DFT results

HSE06 + SOC gives electron carriers in lithium nitride (Li3N) (No. 191) a Seebeck coefficient α for a doping density of 1e+18/cm³ at 600 K of -560 μV K⁻¹, a Seebeck coefficient α for a doping density of 1e+19/cm³ at 600 K of -366 μV K⁻¹, a Seebeck coefficient α for a doping density of 1e+20/cm³ at 600 K of -194 μV K⁻¹ and a Seebeck coefficient α for a doping density of 1e+21/cm³ at 600 K of -64 μV K⁻¹. r²SCAN+rVV10 predicts that AlSiAsS (No. 156) (at 300 K) has a phonon frequency below which 50% of the heat is carried for a grain size of 100 nm of 94 cm^-1 and a phonon frequency below which 90% of the heat is carried for a grain size of 100 nm of 165 cm^-1. r²SCAN predicts that B1 NaH has a Na-projected ⟨ω_ph⟩ of 159 cm^-1 and a H-projected ⟨ω_ph⟩ of 734 cm^-1. r²SCAN+U predicts that FeSr4SbO8 (No. 65) has a ΔE_hull of 0.0 meV atom⁻¹, a D_calc of 5.51 g/cm3 and a DFT+SOC formation energy of -2.650 eV atom⁻¹. r²SCAN + SOC gives holes in La3ONSe2 (C2/m) a Seebeck coefficient α for a doping density of 1e+18/cm³ at 600 K of 718 μV K⁻¹, a Seebeck coefficient α for a doping density of 1e+19/cm³ at 600 K of 520 μV K⁻¹, a Seebeck coefficient α for a doping density of 1e+20/cm³ at 600 K of 323 μV K⁻¹ and a Seebeck coefficient α for a doping density of 1e+21/cm³ at 600 K of 137 μV K⁻¹. HSE06 + SOC predicts that electron carriers in Bi3O4Cl (No. 15) has a Seebeck coefficient α for a doping density of 1e+18/cm³ at 600 K of -535 μV K⁻¹, a Seebeck coefficient α for a doping density of 1e+19/cm³ at 600 K of -340 μV K⁻¹, a Seebeck coefficient α for a doping density of 1e+20/cm³ at 600 K of -166 μV K⁻¹ and a Seebeck coefficient α for a doping density of 1e+21/cm³ at 600 K of -56 μV K⁻¹. r²SCAN gives manganese gallium selenide (MnGaSe3) (No. 62) (at 600 K) (remark: metallic, and in good metals electrons carry most of the heat; the lattice part leaves out scattering by electrons, so may be too high) a grain-interior phonon thermal conductivity parallel to a at 100 nm grain size of 0.53 W m⁻¹ K⁻¹, a b-axis lattice thermal conductivity of a single 100 nm grain of 1.7 W m⁻¹ K⁻¹ and a lattice thermal conductivity along the c axis within a single 100 nm grain of 0.45 W m⁻¹ K⁻¹. r²SCAN + SOC gives electron carriers in Li2B6O9F2 (No. 9) a Seebeck coefficient α for a doping density of 1e+18/cm³ at 600 K of -530 μV K⁻¹, a Seebeck coefficient α for a doping density of 1e+19/cm³ at 600 K of -334 μV K⁻¹, a Seebeck coefficient α for a doping density of 1e+20/cm³ at 600 K of -153 μV K⁻¹ and a Seebeck coefficient α for a doping density of 1e+21/cm³ at 600 K of -23 μV K⁻¹. r²SCAN+rVV10 and r²SCAN predicts that ordered CuGa0.5Al0.5Te2 (No. 82) has a position of the strongest Raman peak of 135 cm^-1, an integrated intensity of the strongest Raman line as a percentage of the total of 56, a Raman scattering efficiency S of the strongest mode of 11000 ×10⁻⁹ per cm per sr, a Raman efficiency (total) of 21000 ×10⁻⁹ per cm per sr and an isotropic average of the electronic dielectric tensor of 9.99. r²SCAN and r²SCAN+rVV10 predicts that Rb2Pd3Se4 (Fddd) has a maximum polar LO phonon wavenumber of 253 cm^-1. r²SCAN predicts that CaBiCuS3 (P21/m) has a root mean square displacement (RMSD) of Cu along the crystallographic a axis at 298 K of 0.145 Å, an rms displacement of Cu along the b axis at 298 K of 0.136 Å, a root mean square atomic displacement (Cu, ∥ c, 298 K) of 0.132 Å, a root mean square displacement (RMSD) of S along the crystallographic a axis at 298 K of 0.105 Å, an rms displacement of S along the b axis at 298 K of 0.097 Å and a root mean square atomic displacement (S, ∥ c, 298 K) of 0.107 Å. r²SCAN + SOC gives electron carriers in strontium molybdenum oxide (Sr3MoO6) (No. 12) a Seebeck coefficient α for a doping density of 1e+18/cm³ at 600 K of -678 μV K⁻¹, a Seebeck coefficient α for a doping density of 1e+19/cm³ at 600 K of -481 μV K⁻¹, a Seebeck coefficient α for a doping density of 1e+20/cm³ at 600 K of -292 μV K⁻¹ and a Seebeck coefficient α for a doping density of 1e+21/cm³ at 600 K of -139 μV K⁻¹. r²SCAN predicts that Mg3SeS2 (Cc) has an electron Fröhlich coupling constant of 0.828, a polaron binding energy for electrons of 41 meV, an electron polaron effective mass of 0.30 m_e and a ⟨ħω_LO⟩ of 50 meV. r²SCAN gives copper zirconium fluoride (CuZrF6) (No. 2) a percentage change in lattice constant a for a volume change of 1% of 0.50, a Δb/b (%) per 1% ΔV/V of 0.62 and a Δc/c (%) per 1% ΔV/V of 0.06. r²SCAN predicts that lithium vanadium oxide (Li3VO4) (No. 31) (at 300 K) has a lattice thermal conductivity κ_L of 16 W m⁻¹ K⁻¹, a lattice thermal conductivity κ_pure of isotopically pure material of 16 W m⁻¹ K⁻¹, a lattice thermal conductivity of a polycrystal with 100 nm grains of 11 W m⁻¹ K⁻¹, a lattice thermal diffusivity (D_lat) of 5.8 mm²/s, an isochoric volumetric heat capacity of 2.79 MJ/(m³ K) and an anharmonic linewidth/frequency (heat-capacity-weighted, %) of 1.2. r²SCAN + SOC gives Cd2OSe (I-42d) (remark: The undoped crystal's own electrons and holes change the coefficient by 10 μV/K or more up to 10¹⁸ per cm³ at 300 K, up to 10¹⁹ at 600 K and up to 10²⁰ at 900 K, and the second set's often at heavier doping and lower temperature too. Those values, of which some even have their sign reversed, hang on the gap, and on giving electrons and holes the same relaxation time. r2SCAN usually makes a gap too narrow. HSE06 gives these bands a gap of 0.81 eV) an intrinsic Seebeck coefficient at 300 K with DOS scattering of -392 μV K⁻¹, an intrinsic Seebeck coefficient at 600 K with DOS scattering of -168 μV K⁻¹ and an intrinsic Seebeck coefficient at 900 K with DOS scattering of -106 μV K⁻¹.